Computed values

* Pb2Si2CGe3 (Cmm2), on the lattice of Sn2Si2CGe3: DFT (LDA) (remark: doubtful: the result may have an error that comes from the set-up or the analysis) average distance from the Pb site to the atoms in its nearest-neighbour shell 2.416 Å
* ordered Ge0.5Si2.5N4 (Pm, no. 6), ε_biax = +1.5% in the (001) plane, all other strains zero: GFN1-xTB (tight binding) theoretical band gap Eg 3.58 eV
* SrZnSn2O6 (P4/mmm, no. 123): DFT (r2SCAN) conduction-band effective mass 0.32 mₑ
* Sn2Ge2SSe3 (Pm): GW (G0W0 from PBE) theoretical lowest direct band-gap energy E_dir 1.101 eV
* WSSe (P-3m1), +2% uniaxial strain along [11-20]: PBE+D3(BJ) hole conductivity effective mass (directional harmonic mean) 0.709 mₑ, strain energy 4.632 meV atom⁻¹, uniaxial stress σ (positive in tension) 3.966 GPa
* MnNiAs2 (P-3m1, no. 164): optB88-vdW (remark: not the ground state) net magnetization 0.59 μB/atom
* HfZrTi2Si8 (Cm, no. 8): PET-OMAD-S (machine-learned potential) (remark: without LO-TO splitting) highest Γ-point phonon frequency 445 cm-1
* PdPb2 (I4/mcm, no. 140): r2SCAN+rVV10 electronic density of states near the Fermi level (within about 0.2 eV) 0.470 states/eV per atom
* 4H hexagonal silver, shear strain of +4.5% between the [0001] and [11-20] directions: rSCAN average vF 13.83 10⁵ m/s
* Cd2HgZnTe4 (P3m1): PBE0@PBE theoretical band gap Eg 1.72 eV
* zinc-blende gallium phosphide: PW91 energy relative to wurtzite -9.79 meV atom⁻¹
* Ge4SSe3 (Pm), -0.5% uniaxial strain along [001]: rev-vdW-DF2 strain energy 0.121 meV atom⁻¹, uniaxial stress σ (positive in tension) -0.260 GPa